First-principles data

Task: estimate the HSE06 result for an orthorhombic Pd₃In₂As(100) slab (Cmc2₁) (5.8 Å film) (remark: doubtful: it includes the strain energy of another functional's geometry).
Answer: surface energy σ 0.96 J/m2

Task: estimate the PBEsol result for hexagonal CmCl₃ (P6₃/m).
Answer: formation energy from the elements -2.25 eV/atom

Q: What does r2SCAN give for rhombohedral Mn₅Te₆ (R3̄) (remark: doubtful: it relaxed to a cell whose proportions differ from the given one's by over 8%)?
A: The total magnetic moment per atom is 2.09 μB per atom.

Task: estimate the SevenNet-l3i5 (machine-learned potential) result for monoclinic Ca₂Ge₃O₈ (C2/m).
Answer: lowest optical phonon frequency at Γ (imaginary shown as negative) 125.6 cm^-1

Task: estimate the MACE-MPA-0 (machine-learned potential) result for the Pt_Al× defect (11-fold site) in trigonal Co₂PtCu₄Al₃ (P3m1) (30-atom cell, from the pure elements).
Answer: energy of formation -0.50 eV

Task: estimate the HSEsol+SOC result for a monoclinic Zr₂NiCu(001) slab (P2₁/m) (11.9 Å film).
Answer: near-Fermi-level density of states (DOS, window half-width ≈ 0.2 eV) 0.592 states/eV per atom

Task: estimate the r2SCAN+D3(BJ)-ATM result for Cs2RbNbOF5 (I4mm).
Answer: volume per atom 20.6 Å³/atom

Task: estimate the HSE06 result for the V_Ga× defect (site 1 of 3) in orthorhombic Sc₄PdGa₃ (Pmm2) (32-atom cell, from the pure elements) (remark: doubtful: it includes the strain energy of another functional's geometry).
Answer: energy of formation 2.09 eV